When amorphous Ru65Zr35 (melt-quenched) is calculated with DFT-PBEsol (remark: a learned potential made the glass), the density of states at the Fermi level is 0.93 states/(eV atom). When an unsupported (111) film with a thickness of 1.09 nm, made of Nb$_{3}$Al (space group Pm$\bar{3}$n, cubic) (15 atomic layers, both faces Al-terminated) is calculated with RPBE on rescaled r2SCAN geometries, the density of states at the Fermi level is 0.919 states/(eV atom). When Ni$_{2}$Si as a non-crystalline solid (melt-quenched, begun with parallel moments) is calculated with DFT-PBEsol (remark: a learned potential made the glass), the density of states at the Fermi level is 0.51 states/(eV atom) and the energy above the Pnma crystal is 0.142 eV/atom. We ran DFT-PBEsol on chemical (antisite) disorder in Ni$_{3}$Al (space group Pm$\bar{3}$m, cubic) (long-range order parameter 0.49, where 1 is ordered and 0 random, begun with parallel moments) (remark: any ferromagnetism of this host is weak, and may not be real) and found that its density of states at the Fermi level is 1.0 states/(eV atom) and its excess energy per atom over the defect-free crystal is 0.093 eV atom⁻¹. When a free-standing 0.17 nm thick (010) film of PdSi (space group Pnma) (1 atomic layer) is calculated with PBEsol + non-self-consistent spin-orbit coupling on rescaled r2SCAN geometries (remark: as cut, the layer is separate chains rather than a bonded sheet; partly reconstructed from the ideal cut), the density of states at the Fermi level is 0.908 states/(eV atom). When an isolated [001] wire in vacuum, 0.49 nm in diameter, of Cu$_{3}$Al (space group Pmmn, orthorhombic) (with the a axis shorter than b, 7 atoms per repeat, as Al2Cu5) is calculated with DFT (r2SCAN) (remark: partly reconstructed from the ideal cut; magnetic here, unlike the bulk, perhaps spuriously; another spin state competes), the density of states at the Fermi level is 0.161 states/(eV atom). When an unsupported (100) film with a thickness of 0.8 nm, made of CuAl$_{2}$ (space group I4/mcm, tetragonal) (8 atomic layers, both faces Al-terminated and cut 1.09 Å above the next Al layer, with 3.5 H atoms/nm² adsorbed in an ordered layer on the top face) is calculated with DFT (r2SCAN), the DOS at E$_{F}$ per conductor atom is 0.338 states/(eV atom). When a free-standing 0.56 nm diameter [10-10] nanowire of Re (space group P63/mmc) (8 atoms per repeat) is calculated with DFT (r2SCAN), the density of states at the Fermi level is 1.12 states/(eV atom). When a random distribution of W on the Ni sublattice of NiSi$_{2}$ (space group Fm$\bar{3}$m, cubic) (5.8 per 100 lattice sites, or 17% of the Ni sites) is calculated with LDA on PBEsol geometries, the density of states at the Fermi level is 0.24 states/(eV atom). When a random distribution of Ru on the Cu sublattice of Cu (space group Fm$\bar{3}$m, cubic) (12.0 per 100 lattice sites) is calculated with DFT-PBEsol, the density of states at the Fermi level is 0.53 states/(eV atom). When a free-standing 1.6 nm diameter [100] nanowire of TiN (space group Fm-3m) (90 atoms per repeat, as Ti45N45) is calculated with RPBE on rescaled r2SCAN geometries, the density of states at the Fermi level is 0.517 states/(eV atom). We ran DFT (r2SCAN) on a free-standing 0.22 nm thick (100) film of TaN (space group Fm-3m) (1 atomic layer) (remark: magnetic here, unlike the bulk, perhaps spuriously) and found that its density of states at the Fermi level is 0.596 states/(eV atom). We ran DFT (r2SCAN) on an isolated [0001] wire in vacuum, 0.45 nm in diameter, of Al$_{3}$Ir (space group P6$_{3}$/mmc, hexagonal) (8 atoms per repeat, as Al6Ir2) (remark: partly reconstructed from the ideal cut; magnetic here, unlike the bulk, perhaps spuriously; another spin state competes) and found that its density of states at the Fermi level is 0.519 states/(eV atom). We ran PBEsol + non-self-consistent spin-orbit coupling on rescaled r2SCAN geometries on an unsupported (101) film with a thickness of 1.13 nm, made of W$_{2}$N (space group I4$_{1}$/amd, tetragonal) (18 atomic layers, both faces W-terminated and cut 0.94 Å above the next N/W layer) (remark: functionals differ widely on its moments) and found that its density of states at the Fermi level is 0.647 states/(eV atom). We ran DFT (r2SCAN) on an unsupported (100) film with a thickness of 1.28 nm, made of NiSi (space group Pnma, orthorhombic) (20 atomic layers, both faces Si-terminated and cut 0.87 Å above the next Ni layer, with 5.4 N atoms/nm² adsorbed in an ordered layer on the top face) (remark: partly reconstructed from the ideal cut; magnetic here, unlike the bulk, perhaps spuriously; functionals differ widely on its moments) and found that its DOS at E$_{F}$ per conductor atom is 0.410 states/(eV atom). We ran r2SCAN on PBEsol geometries on randomly located carbon interstitial defects (C_i) in CoSi (space group P2$_{1}$3, cubic) (12.0 per 100 lattice sites, begun with parallel moments) (remark: the interstitials may not be on their most stable site; the lattice partly rebuilt itself on relaxing; a cell changed shape, which a film might not allow; not fully relaxed; this functional tends to overestimate metals' moments) and found that its density of states at the Fermi level is 0.33 states/(eV atom). When randomly located oxygen interstitial defects (O_i) in Co$_{2}$Si (space group Pnma, orthorhombic) (12.0 per 100 lattice sites, begun with parallel moments) is calculated with LDA on PBEsol geometries (remark: any ferromagnetism of this host is weak, and may not be real), the density of states at the Fermi level is 0.92 states/(eV atom). We ran PBEsol on rescaled r2SCAN geometries on a free-standing 1.86 nm thick (100) film of ScAl (space group Pm-3m) (11 atomic layers, both faces Al-terminated) and found that its density of states at the Fermi level is 0.429 states/(eV atom). We ran RPBE on rescaled r2SCAN geometries on an unsupported (100) film with a thickness of 1.24 nm, made of CoSi$_{2}$ (space group Fm$\bar{3}$m, cubic) (9 atomic layers, both faces Si-terminated, with 7.1 O atoms/nm² adsorbed in an ordered layer on the top face) and found that its DOS at E$_{F}$ per conductor atom is 0.415 states/(eV atom). We ran RPBE on rescaled r2SCAN geometries on an unsupported (0001) film with a thickness of 1.05 nm, made of VSi$_{2}$ (space group P6$_{2}$22, hexagonal) (5 atomic layers) and found that its density of states at the Fermi level is 0.576 states/(eV atom). We ran PBEsol on rescaled r2SCAN geometries on a free-standing 1.2 nm thick (11-20) film of Ni2Al3 (space group P-3m1) (6 atomic layers) and found that its density of states at the Fermi level is 0.385 states/(eV atom). We ran r2SCAN on PBEsol geometries on randomly located oxygen interstitial defects (O_i) in ZrSi$_{2}$ (space group Cmcm, orthorhombic) (5.9 per 100 lattice sites) and found that its density of states at the Fermi level is 0.23 states/(eV atom). We ran PBEsol on rescaled r2SCAN geometries on a free-standing 0.64 nm diameter [110] nanowire of Mo3Si (space group Pm-3n) (15 atoms per repeat, as Mo11Si4) (remark: functionals differ widely on its moments; its moments gain little, and may vanish with more k-points) and found that its density of states at the Fermi level is 1.01 states/(eV atom). We ran LDA on PBEsol geometries on randomly placed B atoms on N sites in ZrN (space group Fm-3m) (2.9 per 100 lattice sites, or 6% of the N sites) and found that its density of states at the Fermi level is 0.35 states/(eV atom). We ran DFT (r2SCAN) on an unsupported (112) film with a thickness of 1.13 nm, made of NbAs (space group I4$_{1}$md, tetragonal) (10 atomic layers, unlike faces with the top one Nb-terminated, with 3.2 F atoms/nm² adsorbed in an ordered layer on the top face) (remark: magnetic here, unlike the bulk, perhaps spuriously; functionals differ widely on its moments) and found that its DOS at E$_{F}$ per conductor atom is 0.158 states/(eV atom). When a random distribution of As on the Al sublattice of Al (space group Fm$\bar{3}$m, cubic) (12.0 per 100 lattice sites) is calculated with LDA on PBEsol geometries, the density of states at the Fermi level is 0.41 states/(eV atom). We ran PBEsol + non-self-consistent spin-orbit coupling on rescaled r2SCAN geometries on an unsupported (100) film with a thickness of 1.94 nm, made of IrSi (space group Pnma, orthorhombic) (21 atomic layers, both faces Si-terminated and cut 1.00 Å above the next Ir layer) and found that its density of states at the Fermi level is 0.487 states/(eV atom). We ran LDA on PBEsol geometries on randomly placed Mg atoms on Ru sites in RuAl (space group Pm-3m) (6.1 per 100 lattice sites, or 12% of the Ru sites) and found that its density of states at the Fermi level is 0.60 states/(eV atom). We ran PBEsol + non-self-consistent spin-orbit coupling on rescaled r2SCAN geometries on a free-standing 0.77 nm diameter [001] nanowire of Al3Hf (space group I4/mmm) (D022 structure, 24 atoms per repeat, as Al18Hf6) (remark: partly reconstructed from the ideal cut; functionals differ widely on its moments; its moments gain little, and may vanish with more k-points) and found that its density of states at the Fermi level is 0.847 states/(eV atom). We ran DFT (r2SCAN) on an unsupported (10$\bar{1}$0) film with a thickness of 1.62 nm, made of NbSi$_{2}$ (space group P6$_{2}$22, hexagonal) (23 atomic layers, both faces Si-terminated and cut 0.66 Å above the next Si layer) and found that its density of states at the Fermi level is 0.494 states/(eV atom). We ran RPBE on rescaled r2SCAN geometries on a free-standing 1.16 nm thick (110) film of Ta2Si (space group I4/mcm) (11 atomic layers, both faces Ta-terminated and cut 0.75 Å above the next Si layer) and found that its density of states at the Fermi level is 0.791 states/(eV atom). When a free-standing 1.13 nm thick (11-20) film of MoP (space group P-6m2) (7 atomic layers, with 5.6 F atoms/nm² adsorbed in an ordered layer on the top face) is calculated with RPBE on rescaled r2SCAN geometries (remark: functionals differ widely on its moments), the DOS at E$_{F}$ per conductor atom is 0.685 states/(eV atom).